{"formula": "atomic F adsorbed on GaN(0001), with H on three in four of the top Ga atoms", "case": "coverage 0.95 per nm²", "xc": "RPBE-D3//r²SCAN+rVV10", "remark": "not checked against measurements; a self-trapped state could be lower; the gap nearly closes, so it's sensitive to the cell and method; the slab has an unscreened polarization field; at best metastable, as a reacted form is lower in r2SCAN+rVV10", "adsorption energy (negative if bound) [eV]": -3.05, "adsorption energy (against half a free F2 molecule) [eV]": -2.07}
{"formula": "bare Cu(111)", "case": "reaction C4H9S* + H2 → BuSH + H* at a full inhibitor layer of butanethiol (bound by BuSH → C4H9S* + ½ H2; 6.1 per nm²), 1.48 nm² cell, gas at 10 Pa", "xc": "transition-state theory on optB88-vdW//r²SCAN+rVV10", "remark": "r2SCAN+rVV10 missed its lab check on layers' densities and losses; a higher saddle may lie on the way", "log10 of the reverse rate constant in s⁻¹ (250 °C)": 9.7, "log10 of the reaction probability per collision (250 °C)": -13.8}
{"formula": "α-cristobalite SiO2(101) with 4.9 single silanols per nm²", "case": "reaction O-H* + HfCp(NMe2)3 → O-Hf(NMe2)3* + CpH (first ligand exchange), 1.63 nm² cell", "xc": "rev-vdW-DF2//r²SCAN+rVV10", "remark": "r2SCAN+rVV10 missed its lab check on barriers; a higher saddle may lie on the way; includes a rearrangement after desorption", "overall barrier (largest rise from any state to a later one, desorption included) [eV]": 0.81}
{"formula": "beta-silicon nitride", "sg": "P63/m", "case": "Ag_Si", "xc": "DD-RSH-CAM", "highest stable charge [e]": 1, "lowest stable charge [e]": -3}
{"formula": "gas-phase dissociation Ga(CH2SiMe3)Cl2 → Ga(CH2SiMe3)Cl + Cl", "xc": "ωB97M-V//ωB97X-D3(BJ)", "remark": "not checked against measurements", "bond dissociation energy at 0 K [eV]": 4.37}
{"formula": "bare Ru(0001)", "case": "Si atom (in C8H20N2Si; bonded to 2 N, and to 2 Ru of the surface) of reacted SiH2(NHtBu)2 (split into C8H21N2Si (on Ru) and H (on Ru)), coverage 0.63 per nm²", "xc": "RPBE ΔSCF on r²SCAN+rVV10 geometries", "remark": "not checked against measurements; other products may be lower", "core-level Si 2p3/2 binding-energy shift (relative to Si bonded to 2 H and 2 N in gaseous SiH2(NHtBu)2, after adding the adsorbate-free surface's work function) [eV]": -1.11}
{"formula": "InGaZnO4 (amorphous)", "case": "In atom (bonded to 6 O; 2.97 Å from the defect) at interstitial H (charge +1; as a hydroxyl; nearest metals Zn at 2.5 Å, In at 2.6 Å, Ga at 3.0 Å, In at 3.0 Å and In at 3.2 Å)", "xc": "r2SCAN meta-GGA", "remark": "not checked against measurements; a learned potential made the glass; includes a lasting rearrangement of the glass; without the cell's charged background, about 0.2 eV higher per unit of positive charge; with the core hole its sign may differ", "initial-state In 1s binding-energy shift (relative to its element's mean in the defect-free film) [eV]": 0.00, "initial-state In 1s binding-energy shift (relative to the same atom without the defect) [eV]": -0.14}
{"formula": "gaseous BiMe2(NEtMe)", "xc": "PBE0-D3(BJ)", "dipole moment [D]": 0.86, "HOMO energy [eV]": -5.66, "theoretical HOMO-LUMO gap [eV]": 5.25, "zero-point energy [kJ/mol]": 476.8, "standard entropy at 298 K [J/(mol K)]": 451, "harmonic wavenumber of the strongest infrared band [cm-1]": 2923}
{"formula": "W (110), bare", "case": "inhibitor layer of pinacolborane (bound by HBpin → BC6H12O2* + ½ H2), 1.48 nm² cell", "xc": "optB88-vdW//r²SCAN+rVV10", "remark": "r2SCAN+rVV10 missed its lab check on layers' densities and losses; its electronic state is in doubt; this form may be reached only by further steps", "reaction energy per added molecule (from 2.7 to 3.4 per nm²) [eV]": 3.08}
{"formula": "beta-gallium oxide", "case": "C_i, charge +3, spin 1/2, about Cs symmetry, nucleus: Ga with 6 O at 1.92 to 2.10 Å, 4.59 Å from the atom with the most spin", "xc": "DD-PBE0 on HSE06 geometries", "remark": "this charge is never the stable one; the isotropic part lacks core polarization", "isotropic ⁶⁹Ga hyperfine coupling a [MHz]": 19.9, "axial ⁶⁹Ga hyperfine coupling b (A∥ = a + 2b) [MHz]": 1.01}
{"formula": "Zr adatom on Al-terminated D023 Al3Zr(112)", "case": "ideal cut, lowest-energy termination", "xc": "r²SCAN + transition-state theory with r²SCAN vibrations", "remark": "this method missed its lab check on pure metals' adatoms; a lower path may exist; may include the magnetism of the slab's underside; uses lower magnetic states in which it wasn't relaxed", "log10 of the defect's own diffusion coefficient in cm²/s at 300 °C (across [-110])": -17.6, "log10 of the surface mass-transport diffusivity δD in cm³/s at 100 °C (across [-110], stoichiometric crystal)": -58.5, "log10 of the surface mass-transport diffusivity δD in cm³/s at 300 °C (across [-110], stoichiometric crystal)": -40.9, "log10 of the surface mass-transport diffusivity δD in cm³/s at 400 °C (across [-110], stoichiometric crystal)": -36.0}
{"formula": "alpha-alumina", "case": "Al_i, charge +2, spin 1/2, about C3 symmetry, nucleus: O with 4 Al at 1.83 to 2.01 Å, 2.29 Å from the atom with the most spin, mean of 3 alike", "xc": "HSE06 hybrid DFT", "remark": "this charge is never the stable one", "principal ¹⁷O hyperfine value (smallest in size) [MHz]": -161, "principal ¹⁷O hyperfine value (middle in size) [MHz]": -162, "principal ¹⁷O hyperfine value (largest in size) [MHz]": -212, "core-polarization part of the isotropic ¹⁷O hyperfine coupling [MHz]": 11.1}
{"formula": "a parallel bilayer of H-MoTe2 midway between AbA BcB and AbA CaC stacking", "case": "sites lettered from the bottom, anions in capitals", "xc": "DFT-LDA", "remark": "not checked against measurements", "energy relative to AbA BcB stacking [meV per unit cell]": 26.40, "interlayer spacing between the facing atomic planes [Å]": 3.513}
{"formula": "(111) surface of silicon with one Cl atop every top-layer Si atom", "case": "etch step (*Si)2SiCl2 → the surface without it + SiCl2(g) (SiCl2 leaving; once the site has reacted with 1 Cl2), 1.15 nm² cell", "xc": "RPBE//r²SCAN+rVV10", "remark": "r2SCAN+rVV10 missed its lab check on desorption; an adsorbed atom starts beneath the surface; includes the strain of a crowded layer", "reaction energy (to the separated products) [eV]": -1.41}
{"formula": "amorphous multicomponent oxide with In, Ga and Zn cations in a mole ratio of 5:1:6", "case": "O atom (bonded to 3 In and 1 Zn; to 4 In and 1 Zn without the defect; 3.54 Å from the defect) at an O vacancy (charge 0; the missing O was bonded to 4 In; nearest metals In at 1.5 Å, In at 2.1 Å, In at 2.2 Å, In at 2.6 Å and Zn at 3.7 Å)", "xc": "HSE06 on r²SCAN geometries", "remark": "such values missed their lab check; a learned potential made the glass", "quadrupole coupling C_Q of ¹⁷O [MHz]": 1.92}
{"formula": "Al2O3 on (0001)-oriented GaN", "case": "Ga atom (bonded to 4 N at 1.95 to 1.97 Å; 3.7 Å from the defect's centre; 1.6 Å into the GaN from the interface at the N face (000-1) of GaN) at interstitial H (charge +1; 2.3 Å into the GaN from the interface at the N face (000-1) of GaN) in a stack", "xc": "HSE06 hybrid DFT", "remark": "one small model of the interface; the glass has partly ordered", "intrinsic-atomic-orbital (IAO) charge of Ga (ground state) [e]": 0.86}
{"formula": "gaseous InH2(OEt)", "case": "name: ethoxodihydridoindium", "xc": "binary-encounter-Bethe (BEB) theory on Hartree-Fock orbitals with an ωB97M-V threshold", "remark": "not checked against measurements", "electron-impact ionization rate coefficient (Maxwellian electrons, kT = 2 eV) [m³/s]": 3.3e-16, "electron-impact ionization rate coefficient (Maxwellian electrons, kT = 3 eV) [m³/s]": 2.5e-15, "electron-impact ionization rate coefficient (Maxwellian electrons, kT = 5 eV) [m³/s]": 1.6e-14, "electron-impact ionization rate coefficient (Maxwellian electrons, kT = 10 eV) [m³/s]": 8.1e-14}
{"formula": "GaMe3 adsorbed on TiN(111), with a full layer of O in the places of the next N, and H on one O in three", "case": "coverage 1.08 per nm², intact", "xc": "rev-vdW-DF2", "remark": "an idealized termination", "shortest bond from adsorbate Ga to surface O [Å]": 2.21}
{"formula": "reaction Ta(CH3)3Cl2* + H* → Ta(CH3)3Cl* + HCl* on Si-terminated TaSi2(10-12)", "xc": "r²SCAN+rVV10//rev-vdW-DF2", "remark": "the same calculation in rev-vdW-DF2 missed its lab check", "activation barrier from the separately adsorbed reactants [eV]": 1.47}
{"formula": "the reaction Al(CH3)3Cl* + Rh(PF3)2* → Rh(CH3)(PF3)2* + Al(CH3)2Cl* on Rh(111)", "xc": "rev-vdW-DF2", "remark": "this method missed its lab check; a pose with a barely broken bond is lower; a lower path, on which other bonds change too, may exist; only an estimate, as no saddle converged", "activation barrier from the separately adsorbed reactants [eV]": 0.40}
{"formula": "isolated slab with 8 metal-atom layers built from bulk Fm-3m ZrO2 in the (100) orientation", "case": "bare, held to its symmetry", "xc": "r²SCAN+rVV10", "remark": "not checked against measurements; keeps its phase only while its symmetry is held", "mean cation Bader charge in cation layer 1 (counted from the surface, mean of both faces) [e]": 2.57, "mean cation Bader charge in cation layer 2 (counted from the surface, mean of both faces) [e]": 2.70, "mean cation Bader charge in cation layer 3 (counted from the surface, mean of both faces) [e]": 2.71, "mean cation Bader charge in cation layer 4 (counted from the surface, mean of both faces) [e]": 2.71}
{"formula": "the gas-phase reaction SiH3(CH2Ph) → SiH2 + toluene", "xc": "transition-state theory on r²SCAN-D4//PBE0-D3(BJ)", "remark": "not checked against measurements", "log10 of the high-pressure rate constant in s⁻¹ (200 °C)": -15.8, "log10 of the high-pressure rate constant in s⁻¹ (300 °C)": -10.6, "log10 of the high-pressure rate constant in s⁻¹ (400 °C)": -6.9}
{"formula": "SiCl3F(ads) → SiCl3(ads) + F(ads) on NiSi(111) with mixed Ni/Si termination", "xc": "harmonic transition-state theory on RPBE//rev-vdW-DF2", "remark": "the path may rise further; only an estimate, as no saddle converged", "log10 of the backward rate constant in s⁻¹ (300 °C, per site at unit coverages)": -8.7, "log10 of the reaction probability per collision from the gas (300 °C)": -17.8}
{"formula": "Pt", "sg": "Fm-3m", "case": "Sc on Pt's site at the coherent twin boundary on (111)", "xc": "r2SCAN meta-GGA", "remark": "not checked against measurements", "segregation energy (on the site nearest the fault plane, negative if bound) [eV]": -0.004, "segregation energy (on the lowest site near the fault, negative if bound) [eV]": -0.084}